CH3NC(CH3)N* → CH3CNCH3* + N* on the Ni/Si-terminated NiSi(010) surface (lattice parameters b < a < c); rev-vdW-DF2 (remark: this method missed its lab check); reaction barrier measured from the adsorbed reactant 0.99 eV
reaction Hf(NH2)CpCl2* + H* → Hf(NH2)CpCl* + HCl* on Hf/N-terminated HfN(100); optB88-vdW//rev-vdW-DF2 (remark: the same calculation in rev-vdW-DF2 missed its lab check; freeing the products takes more than this barrier; only an estimate, as no saddle converged; a reactant or product has no intact minimum); activation energy Ea (reference: reactants adsorbed separately) 2.30 eV
Si(100)-(2×1), with one H on each dimer atom, band of the skeletal bend at C bonded to three C and N (mixed with the rock of CH3 bonded to C; skeletal bend at Mo bonded to three N and Si; the higher in wavenumber of 2 such; one mode per cell) at the reacting site after the step Si-H* + Mo(NtBu)2(NMe2)2 → Si-Mo(NtBu)2(NMe2)* + HNMe2, 1.2 nm² cell; DFT-PBEsol (remark: not checked against measurements; the product may have lower forms; rough, from few k-points); integrated IR absorption intensity per cell, summed over both in-plane polarisations 12 km/mol
a-ZrSiO4, one triplet O2 molecule, at one cell's bottleneck, in a ring of 5 Zr, 4 Si and 9 O atoms, centred 2.01 Å from the nearest atom of the undisturbed glass, closest contact O to O 2.44 Å; r2SCAN+rVV10 (remark: not checked against measurements; a learned potential made the glass; bonds of the glass change; the search can miss sites where the gas takes an electron or reacts); energy barrier for permeation from the gas phase to the highest saddle point on the most favourable path through the glass 0.99 eV; migration energy Em (deepest site to the peak of the lowest-barrier path across the glass) 0.94 eV; ZPE correction to the activation energy of permeation 0.05 eV